First-principles data

## Li4WO5 (P-1), electrons
r2SCAN with spin–orbit coupling results
highest power factor normalised by the relaxation time at 300 K: 15 ×10¹⁰ W/(m K² s)
highest power factor normalised by the relaxation time at 600 K: 17 ×10¹⁰ W/(m K² s)
highest power factor normalised by the relaxation time at 900 K: 15 ×10¹⁰ W/(m K² s)

## Cu2TiS3 (C2/m), p-type carriers
r2SCAN with spin–orbit coupling results
remark: The undoped crystal's own electrons and holes change the coefficient by 10 μV/K or more up to 10¹⁹ per cm³ at 600 K and up to 10²⁰ at 900 K, and the second set's often at heavier doping and lower temperature too. Those values hang on the gap, and on giving electrons and holes the same relaxation time. r2SCAN usually makes a gap too narrow. HSE06 gives these bands a gap of 1.03 eV
highest power factor normalised by the relaxation time at 300 K: 15 ×10¹⁰ W/(m K² s)
highest power factor normalised by the relaxation time at 600 K: 33 ×10¹⁰ W/(m K² s)
highest power factor normalised by the relaxation time at 900 K: 49 ×10¹⁰ W/(m K² s)

## ZrSnS3 (Pnma), holes
HSE06 with spin–orbit coupling results
highest power factor normalised by the relaxation time at 300 K: 5.4 ×10¹⁰ W/(m K² s)
highest power factor normalised by the relaxation time at 600 K: 12 ×10¹⁰ W/(m K² s)
highest power factor normalised by the relaxation time at 900 K: 17 ×10¹⁰ W/(m K² s)

## Y2Hf2O5S2 (I4/mmm), holes
HSE06 with spin–orbit coupling results
highest power factor normalised by the relaxation time at 300 K: 6.6 ×10¹⁰ W/(m K² s)
highest power factor normalised by the relaxation time at 600 K: 16 ×10¹⁰ W/(m K² s)
highest power factor normalised by the relaxation time at 900 K: 24 ×10¹⁰ W/(m K² s)

## SbSeI (Pnma), electrons in the conduction band
r2SCAN with spin–orbit coupling results
highest power factor normalised by the relaxation time at 300 K: 11 ×10¹⁰ W/(m K² s)
highest power factor normalised by the relaxation time at 600 K: 20 ×10¹⁰ W/(m K² s)
highest power factor normalised by the relaxation time at 900 K: 27 ×10¹⁰ W/(m K² s)

## HoAs (Fm-3m), electrons
r2SCAN with spin–orbit coupling results
remark: The undoped crystal's own electrons and holes change the coefficient by 10 μV/K or more up to 10²⁰ per cm³ at 300 K, up to 10²¹ at 600 K and up to 10²¹ at 900 K, and the second set's often at heavier doping and lower temperature too. Those values hang on the overlap, and on giving electrons and holes the same relaxation time. r2SCAN can close a real gap. In the DFT code and without spin-orbit coupling, HSE06 gives these bands no gap
highest power factor normalised by the relaxation time at 300 K: 1.8 ×10¹⁰ W/(m K² s)
highest power factor normalised by the relaxation time at 600 K: 7.2 ×10¹⁰ W/(m K² s)
highest power factor normalised by the relaxation time at 900 K: 16 ×10¹⁰ W/(m K² s)

## Rb3IO5 (Cmcm), p-type carriers
HSE06 with spin–orbit coupling results
remark: The holes are so heavy that they may hop rather than move in bands, which the calculation assumes
highest power factor normalised by the relaxation time at 300 K: 5.1 ×10¹⁰ W/(m K² s)
highest power factor normalised by the relaxation time at 600 K: 5.6 ×10¹⁰ W/(m K² s)
highest power factor normalised by the relaxation time at 900 K: 5.1 ×10¹⁰ W/(m K² s)

## BaInTaO5 (C2/c), electrons in the conduction band
r2SCAN with spin–orbit coupling results
highest power factor normalised by the relaxation time at 300 K: 2.9 ×10¹⁰ W/(m K² s)
highest power factor normalised by the relaxation time at 600 K: 7.6 ×10¹⁰ W/(m K² s)
highest power factor normalised by the relaxation time at 900 K: 13 ×10¹⁰ W/(m K² s)

## BaGe4O9 (P321), electrons in the conduction band
HSE06 with spin–orbit coupling results
highest power factor normalised by the relaxation time at 300 K: 2.6 ×10¹⁰ W/(m K² s)
highest power factor normalised by the relaxation time at 600 K: 6.9 ×10¹⁰ W/(m K² s)
highest power factor normalised by the relaxation time at 900 K: 13 ×10¹⁰ W/(m K² s)

## MgB9N (R-3m), electrons in the conduction band
HSE06 with spin–orbit coupling results
highest power factor normalised by the relaxation time at 300 K: 9.8 ×10¹⁰ W/(m K² s)
highest power factor normalised by the relaxation time at 600 K: 33 ×10¹⁰ W/(m K² s)
highest power factor normalised by the relaxation time at 900 K: 64 ×10¹⁰ W/(m K² s)

## Ba3Sc2F12 (P4/mbm), electrons in the conduction band
HSE06 with spin–orbit coupling results
remark: The electrons are so heavy that they may hop rather than move in bands, which the calculation assumes
highest power factor normalised by the relaxation time at 300 K: 3.9 ×10¹⁰ W/(m K² s)
highest power factor normalised by the relaxation time at 600 K: 4.7 ×10¹⁰ W/(m K² s)
highest power factor normalised by the relaxation time at 900 K: 4.4 ×10¹⁰ W/(m K² s)

## beta-SrSi2 (I41/amd), electrons
HSE06 with spin–orbit coupling results
highest power factor normalised by the relaxation time at 300 K: 0.32 ×10¹⁰ W/(m K² s)
highest power factor normalised by the relaxation time at 600 K: 0.40 ×10¹⁰ W/(m K² s)
highest power factor normalised by the relaxation time at 900 K: 0.45 ×10¹⁰ W/(m K² s)

## Bi3ScO7 (C222_1), p-type carriers
r2SCAN with spin–orbit coupling results
remark: The undoped crystal's own electrons and holes change the coefficient by 10 μV/K or more up to 10²⁰ per cm³ at 300 K, up to 10²¹ at 600 K and up to 10²¹ at 900 K, and the second set's often at heavier doping and lower temperature too. Those values, of which some even have their sign reversed, hang on the overlap, and on giving electrons and holes the same relaxation time. r2SCAN can close a real gap. HSE06 gives these bands a gap of 0.12 eV
highest power factor normalised by the relaxation time at 300 K: 13 ×10¹⁰ W/(m K² s)
highest power factor normalised by the relaxation time at 600 K: 15 ×10¹⁰ W/(m K² s)
highest power factor normalised by the relaxation time at 900 K: 7.2 ×10¹⁰ W/(m K² s)

## HfZrO4 (I41/a), electrons
r2SCAN with spin–orbit coupling results
highest power factor normalised by the relaxation time at 300 K: 15 ×10¹⁰ W/(m K² s)
highest power factor normalised by the relaxation time at 600 K: 34 ×10¹⁰ W/(m K² s)
highest power factor normalised by the relaxation time at 900 K: 45 ×10¹⁰ W/(m K² s)

## L12 ScAl3 (Pm-3m), holes
HSE06 with spin–orbit coupling results
highest power factor normalised by the relaxation time at 300 K: 0.036 ×10¹⁰ W/(m K² s)
highest power factor normalised by the relaxation time at 600 K: 0.24 ×10¹⁰ W/(m K² s)
highest power factor normalised by the relaxation time at 900 K: 0.44 ×10¹⁰ W/(m K² s)

## CdSe2O5 (C2/c), p-type carriers
HSE06 with spin–orbit coupling results
highest power factor normalised by the relaxation time at 300 K: 16 ×10¹⁰ W/(m K² s)
highest power factor normalised by the relaxation time at 600 K: 27 ×10¹⁰ W/(m K² s)
highest power factor normalised by the relaxation time at 900 K: 32 ×10¹⁰ W/(m K² s)

## Na2U2SiO8F2 (I4_1/amd), electrons in the conduction band
HSE06 with spin–orbit coupling results
remark: The electrons are so heavy that they may hop rather than move in bands, which the calculation assumes
highest power factor normalised by the relaxation time at 300 K: 7.7 ×10¹⁰ W/(m K² s)
highest power factor normalised by the relaxation time at 600 K: 6.0 ×10¹⁰ W/(m K² s)
highest power factor normalised by the relaxation time at 900 K: 4.6 ×10¹⁰ W/(m K² s)

## Bi4O7 (P-1), p-type carriers
r2SCAN with spin–orbit coupling results
remark: The undoped crystal's own electrons and holes change the coefficient by 10 μV/K or more up to 10¹⁸ per cm³ at 900 K, and the second set's often at heavier doping and lower temperature too. Those values hang on the gap, and on giving electrons and holes the same relaxation time. r2SCAN usually makes a gap too narrow. HSE06 gives these bands a gap of 2.14 eV
highest power factor normalised by the relaxation time at 300 K: 12 ×10¹⁰ W/(m K² s)
highest power factor normalised by the relaxation time at 600 K: 12 ×10¹⁰ W/(m K² s)
highest power factor normalised by the relaxation time at 900 K: 13 ×10¹⁰ W/(m K² s)

## LaRhTeO6 (P-31c), p-type carriers
HSE06 with spin–orbit coupling results
remark: The holes are so heavy that they may hop rather than move in bands, which the calculation assumes
highest power factor normalised by the relaxation time at 300 K: 11 ×10¹⁰ W/(m K² s)
highest power factor normalised by the relaxation time at 600 K: 12 ×10¹⁰ W/(m K² s)
highest power factor normalised by the relaxation time at 900 K: 13 ×10¹⁰ W/(m K² s)

## CuRhSnS4 (Imma), p-type carriers
r2SCAN with spin–orbit coupling results
remark: The undoped crystal's own electrons and holes change the coefficient by 10 μV/K or more up to 10¹⁸ per cm³ at 600 K and up to 10¹⁹ at 900 K, and the second set's often at heavier doping and lower temperature too. Those values, of which some even have their sign reversed, hang on the gap, and on giving electrons and holes the same relaxation time. r2SCAN usually makes a gap too narrow. HSE06 gives these bands a gap of 1.55 eV
maximum power factor per unit relaxation time (PF/τ) for Seebeck magnitudes ≥ 100 μV/K at 300 K: 10 ×10¹⁰ W/(m K² s)

## Sc3GaO6 (R-3), electrons in the conduction band
r2SCAN with spin–orbit coupling results
highest power factor normalised by the relaxation time at 300 K: 14 ×10¹⁰ W/(m K² s)
highest power factor normalised by the relaxation time at 600 K: 19 ×10¹⁰ W/(m K² s)
highest power factor normalised by the relaxation time at 900 K: 23 ×10¹⁰ W/(m K² s)

## Ge3Te2Se (Pmmn), p-type carriers
HSE06 with spin–orbit coupling results
highest power factor normalised by the relaxation time at 300 K: 22 ×10¹⁰ W/(m K² s)
highest power factor normalised by the relaxation time at 600 K: 66 ×10¹⁰ W/(m K² s)
highest power factor normalised by the relaxation time at 900 K: 110 ×10¹⁰ W/(m K² s)

## Cd3TeO6 (R-3), electrons in the conduction band
HSE06 with spin–orbit coupling results
highest power factor normalised by the relaxation time at 300 K: 2.1 ×10¹⁰ W/(m K² s)
highest power factor normalised by the relaxation time at 600 K: 5.8 ×10¹⁰ W/(m K² s)
highest power factor normalised by the relaxation time at 900 K: 11 ×10¹⁰ W/(m K² s)

## Zn2GaAsO6 (C2/c), electrons in the conduction band
r2SCAN with spin–orbit coupling results
highest power factor normalised by the relaxation time at 300 K: 2.1 ×10¹⁰ W/(m K² s)
highest power factor normalised by the relaxation time at 600 K: 5.8 ×10¹⁰ W/(m K² s)
highest power factor normalised by the relaxation time at 900 K: 10 ×10¹⁰ W/(m K² s)